First-principles data

According to HSE06 hybrid DFT, vanadium (V, which isn't a vacancy) on Sn's site in rutile SnO2 in P42/mnm has a d_min(V–O), q = +1 of 1.87 angstrom, a V displacement from the ideal lattice site, charge state +1 of 0.01 angstrom, a d_min(V–O), q = 0 of 1.95 angstrom, a V displacement from the ideal lattice site, charge state 0 of 0.00 angstrom, a d_min(V–O), q = -1 of 2.02 angstrom and a V displacement from the ideal lattice site, charge state -1 of 0.00 angstrom.